First-principles data

Within r2SCAN ΔSCF on r2SCAN+rVV10 geometries, a C atom (in C7H8OSi; bonded to 3 H and O) of the adsorbed product of the step O-H* + O-SiPh(OMe)2* → (O)2SiPh(OMe)* + MeOH (earlier: SiPh(OMe)3 binds at O-H and loses OMe as MeOH) on amorphous SiO2 surface with OH at an areal density of 4.1 nm⁻² (coverage 0.69 per nm²) (remark: not checked against measurements; one small patch, and a learned potential made the glass; the surface is metastable, as it has a lower form; the product may have lower forms) is found to have a core-level C 1s binding-energy shift (relative to C bonded to 3 H and O in gaseous SiPh(OMe)3) of 0.14 eV, an initial-state part of the C 1s shift (relative to C bonded to 3 H and O in gaseous SiPh(OMe)3) of 0.77 eV and a final-state (screening) part of the C 1s shift (relative to C bonded to 3 H and O in gaseous SiPh(OMe)3) of -0.63 eV.

Within RPBE ΔSCF on r2SCAN+rVV10 geometries, a C atom (in C4F5; bonded to F and 2 C) of reacted octafluorocyclobutane (split into F (on Ti), C4F5 (on Ti) and 2 × F (on Si and Ti)) on bare C54-TiSi2(001) (coverage 0.64 per nm²) (remark: not checked against measurements; the thin slab distorts; the surface is metastable, as it has a lower form; other products may be lower) is found to have a core-level C 1s binding-energy shift (relative to C bonded to 2 F and 2 C in gaseous C4F8, after adding the adsorbate-free surface's work function) of -7.26 eV.

A C atom (bonded to 3 Si at 1.82 to 1.85 Å and 1 Al at 2.33 Å; 0.0 Å from the defect's centre; 0.9 Å into the 4H-SiC from the interface at the C face (000-1) of 4H-SiC) at a C dangling bond (backed by three Si) (charge -1; 0.9 Å into the 4H-SiC from the interface at the C face (000-1) of 4H-SiC) in a stack of Al2O3 on 4H-SiC(0001) was studied in PBEsol ΔSCF on HSE06 geometries (remark: atoms' shifts narrowly missed their lab check; one small model of the interface), where its core-level C 1s binding-energy shift (relative to the mean line inside the 4H-SiC without the defect) equals -1.13 eV, its initial-state part of the C 1s shift (relative to the mean line inside the 4H-SiC without the defect) equals -1.09 eV and its final-state (screening) part of the C 1s shift (relative to the mean line inside the 4H-SiC without the defect) equals -0.04 eV.

A C atom (bonded to H, O and 2 C) of intact adsorbed iPrOH on fluorinated (-111) surface of monoclinic HfO2 with 18.3 F atoms per nm² (coverage 0.76 per nm²) was studied in PBEsol ΔSCF on r2SCAN+rVV10 geometries (remark: not checked against measurements; the surface is metastable, as it has a lower form; a bond of the surface opens), where its core-level C 1s binding-energy shift (relative to C bonded to H, O and 2 C in gaseous iPrOH) equals 0.51 eV.

A substitutional C atom complexed with the O interstitial (C_Si–O_i) in Si (charge 0, atom: C with 4 Si at 1.95 to 2.03 Å, part of the defect) was studied in HSE06 ΔSCF on r2SCAN geometries (remark: such values missed their lab check; one k-point can split like atoms by about 0.3 eV), where its core-level C 1s binding-energy shift (relative to C on Si's site at charge 0) equals -0.20 eV.

A C atom (in C10H8Co; bonded to 2 C and Co, and to 2 Ru of the surface; one of 2 alike) of reacted CoCp2 (split into C10H8Co (on Ru) and 2 × H (on Ru)) on clean RuAl(110) (coverage 1.00 per nm²) was studied in RPBE ΔSCF on r2SCAN+rVV10 geometries (remark: not checked against measurements; other products may be lower), where its core-level C 1s binding-energy shift (relative to C bonded to 4 H in gaseous CH4, after adding the adsorbate-free surface's work function) equals -1.81 eV.

A C atom (in C9H21O3Ti; bonded to 3 H and C; one of 6 alike) of the adsorbed product of the step O-H* + Ti(OiPr)4 → O-Ti(OiPr)3* + iPrOH on hydroxylated α-Al2O3(0001) slab carrying 15.3 bridging OH groups per square nanometer of surface (coverage 0.73 per nm²) was studied in HSE06 ΔSCF on r2SCAN+rVV10 geometries (remark: not checked against measurements; the product may have lower forms), where its core-level C 1s binding-energy shift (relative to C bonded to 3 H and C in gaseous Ti(OiPr)4) equals -1.24 eV.

Within r2SCAN ΔSCF on r2SCAN+rVV10 geometries, a C atom (in C12H11Mo; bonded to H and 2 C, and to Mo of the surface) of reacted Mo(C6H6)2 (split into C12H11Mo (on Mo) and H (on Mo)) on bare Mo(110) (coverage 0.89 per nm²) (remark: not checked against measurements; other products may be lower) is found to have a core-level C 1s binding-energy shift (relative to C bonded to H, 2 C and Mo in gaseous Mo(C6H6)2, after adding the adsorbate-free surface's work function) of -1.26 eV, an initial-state part of the C 1s shift (relative to C bonded to H, 2 C and Mo in gaseous Mo(C6H6)2, after adding the adsorbate-free surface's work function) of 1.35 eV and a final-state (screening) part of the C 1s shift (relative to C bonded to H, 2 C and Mo in gaseous Mo(C6H6)2, after adding the adsorbate-free surface's work function) of -2.61 eV.

A C atom (bonded to 3 H and C; one of 3 alike) of intact adsorbed GaEt3 on O-covered Ir(111) (0.25 ML, fcc sites, 2×2) (coverage 0.98 per nm²) was studied in r2SCAN ΔSCF on r2SCAN+rVV10 geometries (remark: not checked against measurements; at best metastable, as a reacted form is lower), where its core-level C 1s binding-energy shift (relative to C bonded to 3 H and C in gaseous GaEt3, after adding the adsorbate-free surface's work function) equals -1.26 eV, its initial-state part of the C 1s shift (relative to C bonded to 3 H and C in gaseous GaEt3, after adding the adsorbate-free surface's work function) equals 1.51 eV and its final-state (screening) part of the C 1s shift (relative to C bonded to 3 H and C in gaseous GaEt3, after adding the adsorbate-free surface's work function) equals -2.77 eV.

Within PBEsol ΔSCF on r2SCAN+rVV10 geometries, a C atom (in C6H5S; bonded to H and 2 C, and to W of the surface; C-C 1.44 to 1.47 Å, C-surface W 2.20 Å; one of 2 alike) of reacted PhSH (split into C6H5S (on W) and H (on W)) on clean W(110) surface (coverage 0.88 per nm²) (remark: not checked against measurements; other products may be lower) is found to have a core-level C 1s binding-energy shift (relative to C bonded to H and 2 C in gaseous PhSH, 1.39 and 1.39 Å from its heavy neighbours, after adding the adsorbate-free surface's work function) of -1.44 eV.

Within RPBE ΔSCF on r2SCAN+rVV10 geometries, a C atom (bonded to H and 2 C; one of 3 alike) of intact adsorbed pyridine on (2×2)-O/Ru(0001) (0.25 ML, hcp hollow) (coverage 0.99 per nm²) (remark: not checked against measurements) is found to have a core-level C 1s binding-energy shift (relative to C bonded to H and 2 C in gaseous pyridine, 1.39 and 1.39 Å from its heavy neighbours, after adding the adsorbate-free surface's work function) of -0.92 eV.

A C atom (bonded to 3 H and C; 3.4 Å above the adsorbate-free surface's top heavy atom; one of 3 alike) of intact adsorbed Si(OEt)4 on bare Rh(111) (coverage 1.01 per nm²) was studied in r2SCAN ΔSCF on r2SCAN+rVV10 geometries (remark: not checked against measurements; the hole is probably overscreened in this small cell), where its core-level C 1s binding-energy shift (relative to C bonded to 3 H and C in gaseous Si(OEt)4, after adding the adsorbate-free surface's work function) equals -0.12 eV and its final-state (screening) part of the C 1s shift (relative to C bonded to 3 H and C in gaseous Si(OEt)4, after adding the adsorbate-free surface's work function) equals -1.99 eV.

A C atom (bonded to 3 H and Si; one of 3 alike) of intact adsorbed SiMe3Cl on clean Co(0001) surface (coverage 1.19 per nm²) was studied in r2SCAN ΔSCF on r2SCAN+rVV10 geometries (remark: not checked against measurements; at best metastable, as a reacted form is lower; the hole is probably overscreened in this small cell), where its core-level C 1s binding-energy shift (relative to C bonded to 3 H and Si in gaseous SiMe3Cl, after adding the adsorbate-free surface's work function) equals -0.85 eV and its final-state (screening) part of the C 1s shift (relative to C bonded to 3 H and Si in gaseous SiMe3Cl, after adding the adsorbate-free surface's work function) equals -1.86 eV.

Within r2SCAN ΔSCF on r2SCAN+rVV10 geometries, a C atom (in C4H10Al; bonded to 2 H, C and Al; one of 2 alike) of the adsorbed product of the step N-H* + AlEt3 → N-AlEt2* + C2H6 on (10-10)-oriented AlN whose outermost Al atoms each carry one NH2 and whose outermost N atoms each carry one H (coverage 1.08 per nm²) (remark: not checked against measurements; the product may have lower forms) is found to have a core-level C 1s binding-energy shift (relative to C bonded to 2 H, C and Al in gaseous AlEt3) of -1.62 eV, an initial-state part of the C 1s shift (relative to C bonded to 2 H, C and Al in gaseous AlEt3) of -0.42 eV and a final-state (screening) part of the C 1s shift (relative to C bonded to 2 H, C and Al in gaseous AlEt3) of -1.20 eV.

Within HSE06 ΔSCF on r2SCAN+rVV10 geometries, a C atom (in C2F3O2, which has no bond to the surface; bonded to 2 O and C) of reacted CF3COOH (split into C2F3O2 (with no bond to the surface) and H (on N)) on NH2- and NH-covered beta-phase Si3N4(0001) (6.0 and 6.0 per nm², respectively) (coverage 0.67 per nm²) (remark: not checked against measurements; other products may be lower; less sure, as electrons probably drifted into a level that the hole pulls down) is found to have a core-level C 1s binding-energy shift (relative to C bonded to 2 O and C in gaseous CF3COOH) of -4.04 eV.

Within PBEsol ΔSCF on r2SCAN+rVV10 geometries, a C atom (bonded to H, 2 C and Zr; one of 5 alike) of intact adsorbed ZrCp(NMe2)3 on bare amorphous InGaZnO4 (coverage 0.86 per nm²) (remark: not checked against measurements; one small patch, and a learned potential made the glass; at best metastable, as a reacted form is lower) is found to have a core-level C 1s binding-energy shift (relative to C bonded to H, 2 C and Zr in gaseous ZrCp(NMe2)3) of 0.83 eV.